Within HSE06 at r²SCAN's lattice, the (C_O + Sn_Hf) complex in monoclinic hafnium oxide (P21/c, No. 14) (q = +2, 3-coordinate O site, point group C1) is found to have a mean C–O distance (defect C to 2 O neighbours) of 1.406 Å.

A C_i center in monoclinic zirconia (charge state +2, C1 symmetry) was studied in HSE06 at r²SCAN's lattice, where its mean C–O distance (defect C to 2 O neighbours) equals 1.307 Å.